DFT results

Calculations on lutetium-doped zinc blende Ga₀.₇₅Sc₀.₂₅N, 12.5 at.% on the cation sublattice (stress-free, one quasi-random Ga30Sc12Lu6N48 cell) with DFT (LDA) (remark: not checked against measurements) yield an energy above the wurtzite phase of 67.5 meV per formula unit.

Calculations on layered hexagonal AlN alloyed with Ca and Ge (8.33% and 8.33% of the cation sublattice, respectively), flat layers imposed (stress-free, one quasi-random Al40Ca4Ge4N48 cell) with HSE06 on r2SCAN+rVV10 geometries (remark: not checked against measurements) yield an energy above the wurtzite phase of 251.0 meV per formula unit.

With DFT-r2SCAN, we obtain for zinc blende AlN co-doped with 4.17% Ca and 4.17% Si on the cation sites (stress-free, one quasi-random Al44Ca2Si2N48 cell) (remark: not checked against measurements) an energy above the wurtzite phase of 63.8 meV per formula unit.

Calculations on hexagonal Al₀.₇₅Sc₀.₂₅N (layered, basal planes fixed flat) with 6.25% Ca cation-site occupancy and a compensating N-site vacancy fraction of 2.08% (stress-free, one quasi-random Al33Sc12Ca3N47 cell) with DFT-r2SCAN (remark: not checked against measurements) yield an energy above the wurtzite phase of 92.3 meV per formula unit.

Calculations on layered hexagonal GaN doped with 41.7 cat% Gd, held flat (stress-free, one quasi-random Ga28Gd20N48 cell) with DFT-PBEsol (remark: not checked against measurements) yield an energy above the wurtzite phase of 185.1 meV per formula unit.

Calculations on zinc blende GaN with Zn on 12.5% of the cation sites and Si on 12.5% of the cation sites (stress-free, one quasi-random Ga36Zn6Si6N48 cell) with DFT-PBEsol (remark: not checked against measurements) yield an energy above the wurtzite phase of -28.2 meV per formula unit.

With DFT-r2SCAN, we obtain for layered hexagonal AlN doped with 4.17 cat% In, held flat (stress-free, one quasi-random Al46In2N48 cell) (remark: not checked against measurements) an energy above the wurtzite phase of 256.4 meV per formula unit.

Calculations on layered hexagonal (held flat) GaN with Mg on 4.17% of the cation sites and Hf on 4.17% of the cation sites (stress-free, one quasi-random Ga44Mg2Hf2N48 cell) with DFT-PBEsol (remark: not checked against measurements) yield an energy above the wurtzite phase of 396.3 meV per formula unit.

Calculations on zinc blende GaN co-doped with 16.7% Ca and 16.7% Hf on the cation sites (stress-free, one quasi-random Ga32Ca8Hf8N48 cell) with r2SCAN+rVV10 (remark: not checked against measurements) yield an energy above the wurtzite phase of 47.7 meV per formula unit.

With r2SCAN+rVV10, we obtain for O-doped rock-salt (Fm3̄m) Al₀.₇₅Sc₀.₂₅N with 12.5% O on the anion sublattice and 4.17% charge-compensating vacancies on the cation sublattice (stress-free, one quasi-random Al34Sc12N42O6 cell) (remark: this method missed its lab check) an energy above the wurtzite phase of 132.8 meV per formula unit.

Calculations on zinc blende AlN co-doped with 16.7% Zn and 16.7% Ti on the cation sites (stress-free, one quasi-random Al32Zn8Ti8N48 cell) with r2SCAN+rVV10 (remark: not checked against measurements) yield an energy above the wurtzite phase of 21.4 meV per formula unit.

Calculations on layered hexagonal (held flat) AlN with La on 16.7% of the cation sites (stress-free, one quasi-random Al40La8N48 cell) with HSE06 on r2SCAN+rVV10 geometries (remark: not checked against measurements) yield an energy above the wurtzite phase of 324.2 meV per formula unit.

With HSE06 on r2SCAN+rVV10 geometries, we obtain for yttrium-doped zinc blende GaN, 4.17 at.% on the cation sublattice (stress-free, one quasi-random Ga46Y2N48 cell) (remark: not checked against measurements) an energy above the wurtzite phase of 25.5 meV per formula unit.

With DFT (LDA), we obtain for (Mg, Nb)-codoped GaN in the rocksalt structure (33.3% and 16.7% of cation sites, respectively) (stress-free, one quasi-random Ga24Mg16Nb8N48 cell) (remark: the same calculation in r2SCAN+rVV10 missed its lab check) an energy above the wurtzite phase of 182.8 meV per formula unit.

With HSE06 on r2SCAN+rVV10 geometries, we obtain for cubic (B1) GaN with 2.08% cation-site Mg and 2.08% anion-site O substitution (stress-free, one quasi-random Ga47MgN47O cell) (remark: the same calculation in r2SCAN+rVV10 missed its lab check) an energy above the wurtzite phase of 916.1 meV per formula unit.

With DFT (LDA), we obtain for scandium-doped zinc blende GaN, 16.7 at.% on the cation sublattice (stress-free, one quasi-random Ga40Sc8N48 cell) (remark: not checked against measurements) an energy above the wurtzite phase of 17.5 meV per formula unit.